First-principles data

Task: estimate the DFT (r2SCAN) result for Sc₃As₂Se [Immm].
Answer: mass density 4.92 g/cc, decomposition energy ΔEd (compound minus competing phases) -3 meV/atom, cohesive energy per atom 5.11 eV atom⁻¹ and electronic density of states at the Fermi level N(EF) 0.30 per eV per atom

Task: estimate the DFT (PBEsol) result for Hg5Pb [Pmmn].
Answer: mass density 13.67 g/cc, decomposition energy ΔEd (compound minus competing phases) 2 meV/atom and electronic density of states at the Fermi level N(EF) 0.35 per eV per atom

Q: What does DFT (r2SCAN) give for W₃Al₈ intermetallic [C2/m]?
A: The mass density is 7.77 g/cc, the decomposition energy ΔEd (compound minus competing phases) is -6 meV/atom, the cohesive energy per atom is 4.99 eV atom⁻¹ and the electronic density of states at the Fermi level N(EF) is 0.06 per eV per atom.

Q: What does DFT (r2SCAN) give for the holmium bismuth oxide HoBiO₃ [R3c]?
A: The mass density is 8.95 g/cc and the decomposition energy ΔEd (compound minus competing phases) is 60 meV/atom.

Task: estimate the DFT (r2SCAN) result for ScCrOSe₂ [Pnma].
Answer: mass density 5.18 g/cc, decomposition energy ΔEd (compound minus competing phases) 128 meV/atom and cohesive energy per atom 4.98 eV atom⁻¹

Q: What does DFT-LDA give for Bi₄Te₂Se [R3̄m]?
A: The mass density is 8.81 g/cc, the decomposition energy ΔEd (compound minus competing phases) is -2 meV/atom and the electronic density of states at the Fermi level N(EF) is 0.03 per eV per atom.

Task: estimate the r²SCAN+rVV10 result for Sc₅SiTe₄ [I4/m].
Answer: mass density 5.18 g/cc, decomposition energy ΔEd (compound minus competing phases) 21 meV/atom, cohesive energy per atom 4.83 eV atom⁻¹ and electronic density of states at the Fermi level N(EF) 0.43 per eV per atom

Q: What does r²SCAN+rVV10 give for ScSeBr [Pmmn]?
A: The mass density is 4.23 g/cc, the decomposition energy ΔEd (compound minus competing phases) is 2 meV/atom and the cohesive energy per atom is 4.76 eV atom⁻¹.

Task: estimate the DFT (r2SCAN) result for In2Si2O7 [C2/m].
Answer: mass density 5.01 g/cc, decomposition energy ΔEd (compound minus competing phases) -22 meV/atom and cohesive energy per atom 5.60 eV atom⁻¹
When it is measured, the density is 5112 kg/m³.

Q: What does r²SCAN+U+rVV10 give for the chromium vanadium oxide CrVO₅ [P4/n]?
A: The mass density is 3.72 g/cc and the decomposition energy ΔEd (compound minus competing phases) is 83 meV/atom.

Q: What does r²SCAN+U give for the rubidium molybdenum oxide Rb₂MoO₄ [Pnma]?
A: The mass density is 3.83 g/cc and the decomposition energy ΔEd (compound minus competing phases) is 8 meV/atom.
As measured, Rb2MoO4 (Pnma) has a density of 3.831 g/cm³ (II, orthorhombic, Pmcn setting, X-ray powder diffraction).

Q: What does DFT (r2SCAN) give for MnCo₂In₂ intermetallic [Immm]?
A: The mass density is 8.41 g/cc, the decomposition energy ΔEd (compound minus competing phases) is 173 meV/atom, the cohesive energy per atom is 3.41 eV atom⁻¹ and the electronic density of states at the Fermi level N(EF) is 0.51 per eV per atom.

Task: estimate the DFT (r2SCAN) result for Zr₅Sb₃N [P6₃/mcm].
Answer: mass density 7.82 g/cc, decomposition energy ΔEd (compound minus competing phases) 30 meV/atom, cohesive energy per atom 5.59 eV atom⁻¹ and electronic density of states at the Fermi level N(EF) 0.63 per eV per atom

Q: What does vdW-DF3-opt2 give for the hafnium selenide HfSe₅ [Cmcm]?
A: The mass density is 6.18 g/cc, the decomposition energy ΔEd (compound minus competing phases) is 16 meV/atom and the electronic density of states at the Fermi level N(EF) is 0.00 per eV per atom.

Task: estimate the DFT (r2SCAN) result for the gadolinium indium oxide Gd₃InO₆ [Ia3̄].
Answer: mass density 7.50 g/cc, decomposition energy ΔEd (compound minus competing phases) 43 meV/atom and cohesive energy per atom 6.36 eV atom⁻¹

Task: estimate the DFT (r2SCAN) result for CsNb₄O₅F [P4/mmm].
Answer: mass density 6.58 g/cc, decomposition energy ΔEd (compound minus competing phases) -3 meV/atom, cohesive energy per atom 6.29 eV atom⁻¹ and electronic density of states at the Fermi level N(EF) 0.17 per eV per atom